Cu₂HgGeSe₃S [#8] / r2SCAN / G-modulus 25 GPa / Young's modulus of elasticity 68 GPa
AgInGeSe₄ [#82] / r²SCAN+rVV10 / G-modulus 18 GPa / Young's modulus of elasticity 47 GPa
CoPtO₂ delafossite / r2SCAN / G-modulus 118 GPa / Young's modulus of elasticity 308 GPa
ordered Mg₀.₇₅Hg₀.₂₅Te [#121] / r²SCAN+rVV10 / G-modulus 13 GPa / Young's modulus of elasticity 35 GPa